First-principles data

Task: estimate the PET-OMat-S+D3(BJ) (machine-learned potential) result for AlSc$_{5}$GaN$_{7}$ [No. 8] (remark: without LO-TO splitting).
Answer: highest optical phonon frequency at Γ 690 cm⁻¹